| Formula | Space group | System | Method | Remark | Result |
|---|---|---|---|---|---|
| amorphous GaZnO_x (Ga/Zn = 5/1) | - | O atom (bonded to 3 Ga and 1 Zn at 1.89 to 2.07 Å), no defects, quench #3 | LAK on r2SCAN geometries | such values missed their lab check; a learned potential made the glass; the sign means little, as η is near 1 | C_Q(¹⁷O) -2.37 MHz |
| an O vacancy with added NH near the interface of amorphous La2O3 on amorphous SiO2 | - | 0.5 Å into the amorphous La2O3 from interface 1 | DFT-HSE06 | one site in one model; a metastable level; the passivant doesn't stay bonded at the defect; its depth differs with its charge; this method missed its lab check | (+2/+1) charge transition level above the a-La2O3 VBM 2.24 eV |
| clean rhodium (111) surface | - | ordered monolayer of the amine C4H11N (R-NH2 → RNH2*, R = butyl), molecules packed at 4.02 per nm², 1 to a cell | r2SCAN+rVV10 on rev-vdW-DF2 geometries | this kind of calculation missed its lab check; such changes were mostly too negative | overlayer-induced change in work function ΔW -2.89 eV |
| near-interface dangling-bond defect on a C atom bonded to three Si atoms, in SiO2 on the polar (0001)/(000-1) surfaces of 4H-SiC | - | 0.8 Å into the 4H-SiC from interface 2, the C face, (000-1), of 4H-SiC against SiO2, total charge +1, reaction: among the atoms of C-H + H in a bond of the channel, a step that breaks C-H and Si-H and forms C-H and C-Si | HISS | one path at one site in one model; a more direct path may be much lower; the same calculation in HSE06 missed its lab check | energy of the transition state relative to the neutral dangling bond alone, H2 in the gas phase and a hole at the valence-band edge of 4H-SiC -1.28 eV |
| β-ZrF4(-111) | - | reaction Zr(NMe2)2* + F* + HNMe2(g) → Zr(NMe2)3* + HF(g) at a top Zr atom (originally bonded to 6 F), 1.80 nm² cell | r2SCAN+rVV10 | not checked against measurements; a state may be metastable | reaction energy for uptake of the ligand 1.44 eV |
| hydrogen-terminated germanium (111) with one Ge-H bond per top-layer atom | - | etch step (*Ge)GeH2F + HCl(g) → *GeH + GeH2ClF(g) (HCl breaking the last Ge-Ge back bond), periodic slab with a lateral area of 1.25 nm² | r2SCAN+rVV10 | its k-points omit Γ, so the gap may be too wide | bottom of the slab's unoccupied states relative to vacuum at the end of the step, with any evolved gas removed -3.20 eV |
| surface reaction O2(ad) → 2 O(ad) on Ru(0001) with coadsorbed CO (9.8 nm⁻²) | - | simulation cell of 1.02 nm² in the surface plane | harmonic transition-state theory on rev-vdW-DF2 | this method missed its lab check on clean surfaces' barriers | log10 kf(200 °C) in s⁻¹ 12.0; log10 kf(300 °C) in s⁻¹ 12.2; log10 kf(400 °C) in s⁻¹ 12.3; log10 of the reverse rate constant in s⁻¹ at 300 °C, per site at unit coverages -16.0 |
| layered hexagonal (held flat) GaN with Be on 12.5% of the cation sites and Ge on 12.5% of the cation sites | - | stress-free, one quasi-random Ga36Be6Ge6N48 cell | r2SCAN+rVV10 | - | crystal volume per cation-sublattice site 21.50 Å3; axial ratio 1.477 |
| unpassivated clean GaN(10-10) surface | - | reaction Al(CH3)3(g) → Al(CH3)2* + CH3* (dissociative adsorption; Al(CH3)2 goes to the N atom and CH3 to the Ga atom) at two top atoms that face each other across a trough (bare Ga and bare N), 1.32 nm² slab cell | transition-state theory on ωB97M-V//r2SCAN+rVV10 | r2SCAN+rVV10 missed its lab check on barriers | log10 of the rate constant in s⁻¹ from the adsorbed state at 700 °C 11.2; log10 of the rate constant in s⁻¹ from the adsorbed state at 900 °C 11.4; log10 of the rate constant in s⁻¹ from the adsorbed state at 1100 °C 11.5 |
| amorphous In-Ga-Zn-O (In:Ga:Zn = 1:4:1) | - | O atom (of a hydroxyl; neighbours Ga at 1.86 Å (which has 4 O), Zn at 2.02 Å (5 O); H at 0.969 Å; 0.97 Å from the defect) at interstitial H (charge +1; as a hydroxyl; nearest metals Ga at 2.3 Å, Zn at 2.5 Å, Ga at 2.5 Å, Ga at 2.5 Å and Zn at 2.8 Å), spectrum broadened by 1 eV, photon energies calibrated using the experimental ZnO peak | r2SCAN with half a core hole | not checked against measurements; a learned potential made the glass | O K-edge absorption cross section at the 1st of 3 peaks 1.44 Mb; cross section at the 2nd of 3 maxima in the O K-edge NEXAFS 1.03 Mb; O K-edge absorption cross section at the 3rd of 3 peaks 0.92 Mb |
| hexagonal La2O3 | P-3m1 | Si on La's site, charge +1, nearly C3v symmetry | HSE06 at r2SCAN's lattice | - | interatomic distance d_Si–O from the defect Si, averaged over 4 adjacent O atoms 1.653 Å |
| rock salt magnesium monoxide | - | O_i, spin magnetic moments of 0 and 1 μB in charge states 0 and -1, respectively | DFT-HSE06 | one charge is never the lowest (negative U); such values missed their lab check | lattice relaxation energy in charge state 0, starting from the relaxed structure of charge state -1 3.13 eV; Huang-Rhys parameter for charge state 0, from the relaxed geometry of charge state -1 29; effective vibrational quantum ħΩ at charge 0 along the generalized coordinate Q between charge states 0 and -1 112 meV; effective vibrational quantum ħΩ at charge -1 along the generalized coordinate Q between charge states 0 and -1 75 meV; PL FWHM (0 K, hole capture, initial charge -1) 0.90 eV |
| amorphous InZnO_x (In/Zn = 1/2) | - | O atom (bonded to 1 In and 3 Zn; 3.35 Å from the defect) at interstitial H (charge +1; as a hydroxyl; nearest metals Zn at 2.4 Å, Zn at 2.4 Å, Zn at 2.5 Å, Zn at 2.6 Å and In at 2.8 Å) | DFT-r2SCAN | not checked against measurements; a learned potential made the glass; without the cell's charged background, about 0.2 eV higher per unit of positive charge; with the core hole its sign may differ | initial-state O 1s core-level binding energy shift relative to the O average in the defect-free film 0.01 eV; initial-state contribution to the O 1s binding energy shift, referenced to the same atom with no defect present 0.04 eV |
| amorphous GaZnO_x (Ga/Zn = 1/1) | - | O atom (neighbours Ga at 1.87 Å (which has 3 O), Ga at 1.88 Å (4 O), Zn at 1.90 Å (3 O); 2.89 Å from the defect) at an O vacancy holding one H (charge 0; as H on metal; the missing O was bonded to 2 Ga and 2 Zn; nearest metals Zn at 1.8 Å, Ga at 2.1 Å, Zn at 2.6 Å, Ga at 2.8 Å and Zn at 3.1 Å) | DFT-r2SCAN | a learned potential made the glass; it may ionize in a larger cell; this form is never the stable one in HSE06 | integrated s spin density within the atom's PAW sphere 0.015 electrons; p component of the local spin magnetization in the PAW sphere 0.026 electrons |
| amorphous HfO2 with 6.7 F atoms/nm² | - | surface Hf atom (bonded to 3 O and 3 F, and to P of the adsorbate; 2.7 Å below the adsorbate-free surface's top heavy atom) beside intact adsorbed PH3, adsorbate coverage of 0.84 per nm² | r2SCAN ΔSCF on r2SCAN+rVV10 geometries | its lab check passed, but had no case like this; one small patch, and a learned potential made the glass; the surface is metastable, as it has a lower form; a bond of the surface opens; less sure for a transition metal in a compound | Hf 4f7/2 relative binding energy (substrate line set to zero) 0.59 eV; initial-state component of the Hf 4f7/2 binding energy shift with respect to the substrate line 0.47 eV; core-hole screening contribution to the Hf 4f7/2 BE shift relative to the substrate signal 0.12 eV |
| H2* dissociation to 2 H* on Ir(111) pre-covered with 5.8 I atoms/nm² | - | simulation cell of 1.03 nm² in the surface plane | optB88-vdW//rev-vdW-DF2 | the same calculation in rev-vdW-DF2 missed its lab check on clean surfaces' barriers; no saddle, as the path falls straight to the products | height of the proposed path's energy maximum above the individually adsorbed products 0.83 eV; maximum energy along the proposed reaction path, relative to the gas-phase reactant -0.07 eV |
| initially bare cubic TaN(100), after replacing 5.2 N per nm² by 3 F each | - | removal of one surface atom as TaF5(g), lateral cell area of 0.77 nm² | r2SCAN+rVV10 | not checked against measurements; a rebuilt layer, which a real surface needn't reach; an upper bound; its electronic state is in doubt; r2SCAN+rVV10's magnetism here may be an artefact; the slab may be too thin; the starting surface has a lower form | minimum removal energy over the sites sampled, any ligands coming from the surface 8.10 eV |
| solid Dy(C11H24N3)(C5H5)2 (C11H24N3 has SMILES CC(C)[N-]C(=NC(C)(C)C)NC(C)C) | - | molecular crystal, orthorhombic, Pbca, Z = 8 | r2SCAN+rVV10//rev-vdW-DF2 | the same calculation in rev-vdW-DF2 missed its lab check on differences between like compounds | electronic energy change on sublimation (no vibrational terms) 143.2 kJ/mol; ΔH_sub(298 K) estimated as ΔE_static − 2RT 138.2 kJ/mol |
| the gas-phase abstraction HfCl4 + GeH3 → HfCl3 + GeH3Cl | - | - | PBE0-D3(BJ)//ωB97X-D3(BJ) | the same calculation in ωB97M-V missed its lab check on activation energies; the saddle lies below the separated products; a lower saddle may exist; strong spin-orbit coupling is left out | ΔH‡(298 K) relative to separated reactants on the doublet surface 63.3 kJ/mol |
| amorphous In-Ga-Zn-O (In:Ga:Zn = 1:3:6) | - | Zn atom (bonded to 4 O; 3.13 Å from the defect) at interstitial H (charge -1; as a hydroxyl; nearest metals Zn at 2.4 Å, Zn at 2.4 Å, Ga at 2.6 Å, In at 2.7 Å and Ga at 3.0 Å) | DFT-r2SCAN | such values missed their lab check; a learned potential made the glass; metals trap two of the electrons, and in HSE06 such forms are almost never as stable as charge +1; includes a lasting rearrangement of the glass | ⁶⁷Zn quadrupole coupling C_Q (eQV_zz/h) 17.5 MHz; quadrupole asymmetry parameter η 0.79 |
| amorphous In-Ga-Zn-O (In:Ga:Zn = 2:1:2) | - | O atom (bonded to 2 In and 2 Zn; to 2 In and 1 Zn without the defect; 3.06 Å from the defect) at an O vacancy holding one H (charge +1; as H on metal; the missing O was bonded to 1 In, 1 Ga and 1 Zn; nearest metals Ga at 1.7 Å, In at 2.3 Å, Zn at 2.4 Å, In at 3.3 Å and Zn at 3.3 Å) | DFT-r2SCAN | not checked against measurements; a learned potential made the glass; without the cell's charged background, about 0.2 eV higher per unit of positive charge; with the core hole its sign may differ | initial-state O 1s core-level binding energy shift relative to the O average in the defect-free film 0.05 eV; initial-state contribution to the O 1s binding energy shift, referenced to the same atom with no defect present 0.69 eV |
| 2H-aluminium nitride | - | Mo_Al, charge 0, spin 1/2, about Cs symmetry, nucleus: Al with 4 N at 1.86 to 1.90 Å, 3.23 Å from the atom with the most spin, mean of 2 alike | DFT-HSE06 | the ground state is unsure | e²qQ/h of ²⁷Al -1.77 MHz; η 0.77; net spin within the atom's Voronoi cell 0.001 electrons; PAW-sphere s spin population of the atom 0.001 electrons; integrated p spin density inside the atomic PAW sphere 0.001 electrons |
| amorphous Ga-Zn oxide (Ga:Zn = 1:5) | - | Zn atom (bonded to 4 O; 3.27 Å from the defect) at interstitial H (charge -1; as H on metal; nearest metals Zn at 1.7 Å, Zn at 1.8 Å, Zn at 2.8 Å, Zn at 3.3 Å and Zn at 3.4 Å) | LAK on r2SCAN geometries | such values missed their lab check; a learned potential made the glass; usually not the lowest form at this charge | ⁶⁷Zn quadrupole coupling C_Q (eQV_zz/h) 19.8 MHz |
| a Ga dangling bond (backed by three As) with added F near the interface of HfO2 on GaAs(110) | - | 0.9 Å into the GaAs from interface 2, the lower (110) face of GaAs against HfO2 | HISS | one site in one model; shallow levels aren't counted; a lower structure may be missing; the passivant also bonds to other atoms | charge state stable throughout the band gap of GaAs 0.00 e |